{"compound": "TaPd", "space_group": "P4/nmm", "system": "W substituting for Pd, 25% W", "method": "DFT-r2SCAN", "a-axis lattice constant [angstrom]": 3.263, "cell parameter along the c axis [angstrom]": 6.223, "average bond length at the dopant site (14 nearest neighbors) [angstrom]": 2.963, "per-atom volume change ΔV/V0 [%]": 1.091}
{"compound": "Cu5ZnO8", "space_group": "I-4m2", "system": "point defect Li_Cu (4-fold site), site fraction 1/10", "method": "DFT-PBEsol", "a-axis lattice constant [angstrom]": 5.824, "cell parameter along the c axis [angstrom]": 8.245, "average bond length at the dopant site (4 nearest neighbors) [angstrom]": 1.991, "per-atom volume change ΔV/V0 [%]": 0.126}
{"compound": "RbO8", "space_group": "P-1", "method": "rVV10", "a-axis lattice constant [angstrom]": 5.201, "cell length b [angstrom]": 5.279, "cell parameter along the c axis [angstrom]": 5.454}
{"compound": "Pb3O4", "space_group": "Pbam", "system": "point defect Ir_Pb (site 1 of 2), site fraction 1/12", "method": "DFT-r2SCAN", "a-axis lattice constant [angstrom]": 6.903, "cell length b [angstrom]": 9.823, "cell parameter along the c axis [angstrom]": 3.407, "average bond length at the dopant site (6 nearest neighbors) [angstrom]": 2.010, "per-atom volume change ΔV/V0 [%]": -3.185}